crystal; symmetry; system; functional; calculated excess of the least direct gap over the band gap with spin-orbit coupling [eV]
Bi3TlO4I2; Amm2, No. 38; gap: HSE06, wavelength: 1550, thickness: 500; HSE06 (with PBE's spin-orbit coupling added); 0.40
PbCO3; R3m, No. 160; gap: HSE06, wavelength: 589, thickness: 500; HSE06 (with PBE's spin-orbit coupling added); 0.08
TlLuS2O8; R-3, No. 148; gap: HSE06, wavelength: 589, thickness: 500; HSE06 (with PBE's spin-orbit coupling added); 0.59